First-principles data

| compound | case | method | remark | result |
|---|---|---|---|---|
| amorphous InGaZnO4 of low density (5.53 g/cm³) | O atom (bonded to 2 In and 2 Zn; 3.95 Å from the defect) at interstitial H (charge -1; as a hydroxyl; nearest metals Zn at 2.4 Å, Zn at 2.5 Å, Zn at 2.6 Å, In at 3.3 Å and Ga at 3.4 Å) | HSE06 on r²SCAN geometries | such values missed their lab check; a learned potential made the glass; it may ionize in a larger cell; metals trap two of the electrons, and in HSE06 such forms are almost never as stable as charge +1; includes a lasting rearrangement of the glass | ¹⁷O C_Q 1.98 MHz |
| amorphous indium gallium zinc oxide with an atomic ratio of In:Ga:Zn = 5:1:6 | O atom (bonded to 1 In and 3 Zn at 1.88 to 2.32 Å), quenched, defect-free, sample ID 1 | LAK on r²SCAN geometries | such values missed their lab check; a learned potential made the glass | ¹⁷O C_Q 3.41 MHz |
| amorphous indium gallium zinc oxide with an atomic ratio of In:Ga:Zn = 2:1:2 | O atom (bonded to 1 In, 1 Ga and 1 Zn; 2.60 Å from the defect) at interstitial H (charge -1; as a hydroxyl; nearest metals Zn at 2.6 Å, In at 2.7 Å, In at 2.7 Å, Zn at 2.9 Å and In at 2.9 Å) | HSE06 on r²SCAN geometries | such values missed their lab check; a learned potential made the glass; it may ionize in a larger cell; metals trap two of the electrons, and in HSE06 such forms are almost never as stable as charge +1 | ¹⁷O C_Q 4.94 MHz |
| amorphous In-Ga-Zn oxide (In:Ga:Zn = 4:2:3) | O atom (neighbours Ga at 1.90 Å (which has 4 O), Zn at 1.96 Å (4 O), In at 2.13 Å (5 O), Zn at 2.14 Å (4 O); 2.1 Å from the defect) at an O vacancy (charge +2; the missing O was bonded to 1 Ga and 2 Zn; nearest metals Zn at 2.0 Å, Ga at 2.1 Å, Zn at 2.3 Å, In at 3.5 Å and Ga at 3.6 Å) | r²SCAN | such values missed their lab check; a learned potential made the glass | ¹⁷O C_Q 1.99 MHz; quadrupole asymmetry parameter η 0.38 |
| amorphous In-Zn mixed oxide with a molar In-to-Zn ratio of 1:2 | O atom (bonded to 1 In and 3 Zn; 3.57 Å from the defect) at interstitial H (charge -1; as H on metal; nearest metals Zn at 1.6 Å, Zn at 1.8 Å, Zn at 2.3 Å, Zn at 3.1 Å and In at 3.3 Å) | LAK on r²SCAN geometries | such values missed their lab check; a learned potential made the glass; usually not the lowest form at this charge; includes a lasting rearrangement of the glass; the sign means little, as η is near 1 | ¹⁷O C_Q 2.07 MHz |
| amorphous In-Zn oxide (In:Zn = 1:1) | O atom (bonded to 3 In and 1 Zn; 2.72 Å from the defect) at an O vacancy holding one H (charge +1; as H on metal; the missing O was bonded to 1 In and 3 Zn; nearest metals Zn at 1.7 Å, In at 2.2 Å, Zn at 2.4 Å, Zn at 2.5 Å and In at 3.3 Å) | r²SCAN | such values missed their lab check; a learned potential made the glass | ¹⁷O C_Q -2.00 MHz; quadrupole asymmetry parameter η 0.35 |
| amorphous indium gallium zinc oxide with an atomic ratio of In:Ga:Zn = 10:1:1 | O atom (bonded to 4 In at 2.05 to 2.41 Å), quenched, defect-free, sample ID 2 | HSE06 on r²SCAN geometries | such values missed their lab check; a learned potential made the glass | ¹⁷O C_Q 2.19 MHz |
| amorphous In-Zn mixed oxide with a molar In-to-Zn ratio of 1:5 | O atom (bonded to 4 Zn at 1.95 to 2.03 Å), quenched, defect-free, sample ID 1 | r²SCAN with semicore states | such values missed their lab check; a learned potential made the glass | ¹⁷O C_Q -2.12 MHz |
| amorphous indium gallium zinc oxide with an atomic ratio of In:Ga:Zn = 1:2:1 | O atom (bonded to 3 Ga; 3.38 Å from the defect) at interstitial H (charge +1; as a hydroxyl; nearest metals In at 2.5 Å, Ga at 2.5 Å, In at 2.6 Å, Ga at 3.0 Å and Ga at 3.0 Å) | r²SCAN | such values missed their lab check; a learned potential made the glass; includes a lasting rearrangement of the glass | ¹⁷O C_Q 5.24 MHz; quadrupole asymmetry parameter η 0.27 |
| amorphous indium gallium zinc oxide with an atomic ratio of In:Ga:Zn = 1:1:2 | O atom (bonded to 3 Ga; 3.13 Å from the defect) at interstitial H (charge -1; as H on metal; nearest metals Zn at 1.7 Å, In at 1.9 Å, Zn at 2.3 Å, Zn at 2.9 Å and Ga at 3.1 Å) | LAK on r²SCAN geometries | such values missed their lab check; a learned potential made the glass; usually not the lowest form at this charge; includes a lasting rearrangement of the glass | ¹⁷O C_Q 5.17 MHz |
| amorphous Ga2O3 | O atom (bonded to 3 Ga at 1.87 to 1.97 Å) (the 2nd highest in coupling of 3 such), quenched, defect-free, sample ID 2 | r²SCAN with semicore states | such values missed their lab check; a learned potential made the glass | ¹⁷O C_Q 5.96 MHz |
| amorphous In-Ga-Zn oxide (In:Ga:Zn = 2:1:3) | O atom (bonded to 1 In, 1 Ga and 1 Zn; 3.19 Å from the defect) at an O vacancy (charge +2; the missing O was bonded to 2 In, 1 Ga and 1 Zn; nearest metals In at 2.2 Å, Ga at 2.3 Å, In at 2.3 Å, Zn at 2.9 Å and Zn at 3.4 Å) | r²SCAN | such values missed their lab check; a learned potential made the glass; includes a lasting rearrangement of the glass | ¹⁷O C_Q 3.69 MHz; quadrupole asymmetry parameter η 0.42 |
| amorphous In-Ga oxide (In:Ga = 1:1) | O atom (bonded to 2 In and 1 Ga; 3.50 Å from the defect) at an O vacancy (charge 0; the missing O was bonded to 1 In and 2 Ga; nearest metals Ga at 1.6 Å, In at 2.2 Å, Ga at 3.1 Å, Ga at 3.7 Å and In at 3.8 Å) | LAK on r²SCAN geometries | such values missed their lab check; a learned potential made the glass | ¹⁷O C_Q 4.84 MHz |
| amorphous In-Ga-Zn oxide (In:Ga:Zn = 2:2:1) | O atom (bonded to 2 Ga and 1 Zn; 2.92 Å from the defect) at interstitial H (charge +1; as a hydroxyl; nearest metals In at 2.6 Å, Ga at 2.6 Å, In at 2.7 Å, Ga at 2.7 Å and Ga at 3.0 Å) | r²SCAN | such values missed their lab check; a learned potential made the glass | ¹⁷O C_Q 5.99 MHz; quadrupole asymmetry parameter η 0.42 |
| amorphous indium gallium zinc oxide with an atomic ratio of In:Ga:Zn = 4:1:1 | O atom (bonded to 2 In and 1 Ga; 3.32 Å from the defect) at interstitial H (charge +1; as a hydroxyl; nearest metals In at 2.6 Å, Zn at 2.6 Å, In at 2.7 Å, In at 2.8 Å and Ga at 3.2 Å) | HSE06 on r²SCAN geometries | such values missed their lab check; a learned potential made the glass | ¹⁷O C_Q 5.34 MHz |
| amorphous Ga-Zn mixed oxide with a molar Ga-to-Zn ratio of 1:2 | O atom (bonded to 1 Ga and 2 Zn; 3.81 Å from the defect) at an O vacancy (charge +2; the missing O was bonded to 4 Zn; nearest metals Zn at 2.1 Å, Zn at 2.4 Å, Zn at 2.5 Å, Zn at 2.9 Å and Ga at 3.0 Å) | r²SCAN | such values missed their lab check; a learned potential made the glass; includes a lasting rearrangement of the glass | ¹⁷O C_Q 5.24 MHz; quadrupole asymmetry parameter η 0.87 |
| amorphous Ga-Zn mixed oxide with a molar Ga-to-Zn ratio of 1:5 | O atom (bonded to 2 Ga and 2 Zn at 1.86 to 2.06 Å), quenched, defect-free, sample ID 2 | r²SCAN | such values missed their lab check; a learned potential made the glass | ¹⁷O C_Q -2.09 MHz; quadrupole asymmetry parameter η 0.29 |
| amorphous In-Ga mixed oxide with a molar In-to-Ga ratio of 1:5 | O atom (bonded to 1 In and 2 Ga; 3.37 Å from the defect) at an O vacancy (charge +2; the missing O was bonded to 1 In and 2 Ga; nearest metals Ga at 2.0 Å, In at 2.4 Å, Ga at 2.5 Å, Ga at 3.4 Å and Ga at 3.7 Å) | LAK on r²SCAN geometries | such values missed their lab check; a learned potential made the glass; the structure isn't a minimum in HSE06; includes a lasting rearrangement of the glass | ¹⁷O C_Q 5.20 MHz |
| amorphous Ga-Zn oxide (Ga:Zn = 1:1) | O atom (bonded to 3 Ga; 3.41 Å from the defect) at interstitial H (charge +1; as a hydroxyl; nearest metals Zn at 2.3 Å, Zn at 2.4 Å, Zn at 2.5 Å, Zn at 2.8 Å and Zn at 3.2 Å) | LAK on r²SCAN geometries | such values missed their lab check; a learned potential made the glass | ¹⁷O C_Q 3.66 MHz |
| amorphous In-Ga-Zn oxide (In:Ga:Zn = 2:1:1) | O atom (bonded to 3 In; 2.75 Å from the defect) at an O vacancy (charge +2; the missing O was bonded to 4 In; nearest metals In at 2.1 Å, In at 2.5 Å, In at 2.6 Å, In at 2.7 Å and Zn at 3.6 Å) | HSE06 on r²SCAN geometries | such values missed their lab check; a learned potential made the glass | ¹⁷O C_Q 5.93 MHz |
| amorphous In-Ga-Zn oxide (In:Ga:Zn = 5:1:3) | O atom (bonded to 2 In, 1 Ga and 1 Zn; 2.91 Å from the defect) at an O vacancy holding two H (charge +2; as one H on metal and a hydroxyl; the missing O was bonded to 2 In and 1 Zn; nearest metals In at 2.0 Å, In at 2.1 Å, Zn at 2.3 Å, In at 3.2 Å and Zn at 3.3 Å) | LAK on r²SCAN geometries | such values missed their lab check; a learned potential made the glass | ¹⁷O C_Q -1.04 MHz |
| amorphous indium gallium zinc oxide with an atomic ratio of In:Ga:Zn = 1:1:4 | O atom (neighbours Ga at 1.90 Å (which has 5 O), In at 2.10 Å (6 O), Zn at 2.11 Å (4 O), Zn at 2.20 Å (4 O); 2.79 Å from the defect) at an O vacancy (charge 0; the missing O was bonded to 1 Ga and 3 Zn; nearest metals Zn at 1.5 Å, Ga at 1.6 Å, Zn at 2.2 Å, Zn at 2.6 Å and Zn at 2.8 Å) | r²SCAN | such values missed their lab check; a learned potential made the glass; includes a lasting rearrangement of the glass | ¹⁷O C_Q 3.39 MHz; quadrupole asymmetry parameter η 0.79 |
| amorphous In2O3 | O atom (bonded to 3 In; 2.90 Å from the defect) at interstitial H (charge -1; as H on metal; nearest metals In at 1.8 Å, In at 2.0 Å, In at 2.5 Å, In at 3.3 Å and In at 3.7 Å) | HSE06 on r²SCAN geometries | such values missed their lab check; a learned potential made the glass; usually not the lowest form at this charge | ¹⁷O C_Q 3.85 MHz |
| amorphous In-Ga mixed oxide with a molar In-to-Ga ratio of 1:2 | O atom (bonded to 1 In and 2 Ga at 1.84 to 2.23 Å), quenched, defect-free, sample ID 2 | LAK on r²SCAN geometries | such values missed their lab check; a learned potential made the glass | ¹⁷O C_Q 4.06 MHz |
| amorphous In-Ga oxide (In:Ga = 2:1) | O atom (bonded to 2 In and 1 Ga; to 3 In and 1 Ga without the defect; 2.21 Å from the defect) at an O vacancy (charge +2; the missing O was bonded to 3 In and 1 Ga; nearest metals Ga at 2.1 Å, In at 2.4 Å, In at 2.6 Å, Ga at 3.2 Å and In at 3.3 Å) | HSE06 on r²SCAN geometries | such values missed their lab check; a learned potential made the glass; the sign means little, as η is near 1 | ¹⁷O C_Q -3.83 MHz |
| amorphous In-Ga mixed oxide with a molar In-to-Ga ratio of 3:1 | O atom (bonded to 2 In and 1 Ga at 1.84 to 2.32 Å), quenched, defect-free, sample ID 2 | HSE06 on r²SCAN geometries | such values missed their lab check; a learned potential made the glass | ¹⁷O C_Q 4.58 MHz |
| amorphous Ga-Zn oxide (Ga:Zn = 2:1) | O atom (bonded to 2 Ga and 1 Zn at 1.84 to 1.94 Å), defect-free, quenched sample 1 | HSE06 on r²SCAN geometries | such values missed their lab check; a learned potential made the glass | ¹⁷O C_Q 5.58 MHz |
| amorphous indium gallium zinc oxide with an atomic ratio of In:Ga:Zn = 3:1:1 | O atom (bonded to 3 In and 1 Ga; 3.58 Å from the defect) at an O vacancy (charge 0; the missing O was bonded to 3 In; nearest metals In at 1.9 Å, In at 1.9 Å, In at 2.0 Å, Ga at 3.5 Å and In at 3.8 Å) | LAK on r²SCAN geometries | such values missed their lab check; a learned potential made the glass | ¹⁷O C_Q 2.44 MHz |
| amorphous In-Ga-Zn oxide (In:Ga:Zn = 1:3:2) | O atom (bonded to 2 Ga and 1 Zn at 1.82 to 2.04 Å), defect-free, quenched sample 2 | r²SCAN | such values missed their lab check; a learned potential made the glass | ¹⁷O C_Q 5.96 MHz; quadrupole asymmetry parameter η 0.43 |